{"formula": "Pd8AgTe2", "sg": "C2/m", "case": "(100) surface, 13.8 Å film", "xc": "r2SCAN-L", "work function [eV]": 4.6}
{"formula": "SrPbO2", "sg": "P4/mmm, tetragonal", "xc": "r²SCAN", "volume [Å³/atom]": 17}
{"formula": "Mg2SiO4 (dimagnesium silicate)", "sg": "Cmc21, orthorhombic", "case": "W-for-Si substitution, 1/10 substitution", "xc": "HSE06", "remark": "doubtful: the run may have ended in a false, metastable or unconverged electronic or spin state", "theoretical widest gap near the Fermi level [eV]": 2.141, "theoretical gap between filled and empty levels [eV]": 2.050, "net spin moment of the cell [μB]": 2, "experiment": "undoped Mg2SiO4 (forsterite, Pnma): optical gap 7.5 eV (single crystal, onset of absorption, possibly excitonic, band gap may be higher, optical transmission)"}
{"formula": "Rh6Ni5", "sg": "P-1, triclinic", "xc": "r²SCAN", "remark": "doubtful", "net magnetic moment [μB/atom]": 0.8}
{"formula": "Co5NiAg2", "sg": "Cm, monoclinic", "case": "Pt-for-Ag substitution (next to 2 Ag and 11 Co), 1/6 substitution", "xc": "HSE06", "remark": "doubtful: it includes the strain energy of another functional's geometry", "substitution energy [eV]": -1.6}
{"formula": "ordered Na0.5Li0.5VSe1.25S0.75", "sg": "Cm, monoclinic", "xc": "PBEsol", "hole mass (harmonic mean over directions) [m_e]": 1.171, "shear modulus (Hill average) [GPa]": 49.77, "Young's modulus (Hill average) [GPa]": 121.8, "highest zone-centre vibration of the computed cell [cm⁻¹]": 422.2, "energy of mixing from NaLiV2S4 and NaLiV2Se4 in the P-3m1 structure [meV/atom]": 11.94, "Poisson's ratio (Hill average)": 0.224}
{"formula": "ordered Cd0.5Hg0.5Te", "sg": "P3121, trigonal", "case": "neutral Te vacancy, 36-atom host supercell", "xc": "r2SCAN+D3(BJ)", "theoretical widest gap near the Fermi level [eV]": 1.164, "theoretical gap between filled and empty levels [eV]": 1.164}
{"formula": "SrY2Al9", "sg": "R-3m", "case": "neutral Y interstitial, 48-atom cell", "xc": "r2SCAN+SOC", "density of states within about 0.4 eV of the Fermi level [states/eV per atom]": 0.440}
{"formula": "SnTiNb2S8", "sg": "C2", "case": "sheet, 2 layers", "xc": "LDA", "work function [eV]": 5.8}
{"formula": "ordered Mg0.2Cd0.8Se", "sg": "Cm, monoclinic", "case": "(010) surface, t_film = 6.4 Å", "xc": "HSE12s", "ionization energy [eV]": 6.3}
{"formula": "Ag2GaS3", "sg": "Cc", "xc": "r2SCAN+D4", "density of states within about 0.4 eV of the Fermi level [states/eV per atom]": 0.507}
{"formula": "SrNiSiN", "sg": "P4/nmm, tetragonal", "case": "(100) surface, t_film = 7.5 Å", "xc": "r²SCAN", "density of states within about 0.2 eV of the Fermi level [states/eV per atom]": 0.237}
{"formula": "BaIr", "sg": "P63/mmc, hexagonal", "case": "neutral Ir vacancy (site 1 of 2), 32-atom host supercell", "xc": "HSE06", "density of states within about 0.4 eV of the Fermi level [states/eV per atom]": 0.917}
{"formula": "BaH2O7Cl2", "sg": "C2/c, monoclinic", "xc": "MACE-MPA-0 (machine-learned potential)", "formation energy [eV/atom]": -1.0, "experiment": "formation enthalpy -1069 kJ/mol (298 K)"}
{"formula": "Fe4Co3NiPt4", "sg": "Imm2, orthorhombic", "xc": "PBEsol", "volume [Å³/atom]": 12}
{"formula": "CsRb2IrO4", "sg": "I-4m2, tetragonal", "case": "neutral O vacancy, 32-atom host supercell", "xc": "PBEsol", "remark": "doubtful: the moment doesn't fit the electron count, so bands are partly filled on this k-mesh", "net spin moment of the cell [μB]": 7.711, "largest spin moment on one atom [μB]": 0.931}
{"formula": "Co4PtNi3", "sg": "Pmma", "case": "neutral Co vacancy (site 2 of 2), 32-atom cell", "xc": "r²SCAN", "mean outward shift of the defect site's first shell of neighbours [Å]": -0.014, "largest shift of a host atom [Å]": 0.068}
{"formula": "WCo", "sg": "R-3m, rhombohedral", "case": "(11-20) surface, t_film = 4.0 Å", "xc": "PBEsol", "net magnetic moment [μB/atom]": 0.3}
{"formula": "Heusler TiCu2Al", "case": "Hf-for-Cu substitution, 1/16 substitution", "xc": "LDA", "density of states within about 0.4 eV of the Fermi level [states/eV per atom]": 0.569}
{"formula": "TlTaF6", "sg": "R-3", "xc": "HSE06", "theoretical widest gap near the Fermi level [eV]": 5.949, "theoretical gap between filled and empty levels [eV]": 5.949}
{"formula": "ordered MgSn0.5Si0.5As2", "sg": "I-4, tetragonal", "case": "(100) surface, t_film = 12.0 Å", "xc": "LDA", "electron affinity [eV]": 4.0}
{"formula": "TaMnGe", "sg": "P-62m, hexagonal", "case": "(10-10) surface, t_film = 22.2 Å", "xc": "HSE12s", "remark": "doubtful: it includes the strain energy of another functional's geometry", "surface energy [J/m2]": 2.5}
{"formula": "alpha-gallia", "case": "Bi-for-Ga substitution, 1/16 substitution", "xc": "LDA", "remark": "doubtful: it includes the strain energy of another functional's geometry", "substitution energy [eV]": 3.7}
{"formula": "AgBC4N4 (silver tetracyanoborate)", "sg": "P-43m, cubic", "case": "Cl-for-C substitution, 1/12 substitution", "xc": "HSE06", "substitution energy [eV]": 3.1}
{"formula": "BaAu2InBi", "sg": "I-4m2", "case": "Ga substituting for In, 1 in 5", "xc": "PBEsol", "substitution energy [eV]": 0.1}
{"formula": "AgHg2InS4", "sg": "Cm, monoclinic", "case": "(010) surface, t_film = 8.2 Å", "xc": "HSEsol", "theoretical smallest direct gap [eV]": 2.110}
{"formula": "Nb3Cr", "sg": "Fm-3m, cubic", "xc": "r²SCAN", "volume [Å³/atom]": 16}
{"formula": "SrMg6Zn4", "sg": "P-6m2, hexagonal", "case": "neutral Zn vacancy (9-fold site), 33-atom host supercell", "xc": "PBEsol", "density of states within about 0.4 eV of the Fermi level [states/eV per atom]": 0.399}
{"formula": "RbAlS2", "sg": "Ama2, orthorhombic", "case": "(110) surface, t_film = 10.5 Å", "xc": "HSE06", "theoretical band gap [eV]": 3.6}
{"formula": "TaW6", "case": "thin film exposing the (10-10) face, approx. thickness: 10 Å, orientation: {541} (parent cubic basis)", "xc": "HSE06", "work function [eV]": 4.6}
{"formula": "ZrNbBi", "sg": "Fmmm", "xc": "r²SCAN", "bulk modulus [GPa]": 111}
{"formula": "WTiSiGe3", "sg": "C2, monoclinic", "case": "neutral Si antisite on the Ge site (next to 7 Ge, 2 Si, 2 Ti and 3 W), 36-atom host supercell", "xc": "HISS", "density of states within about 0.4 eV of the Fermi level [states/eV per atom]": 0.246}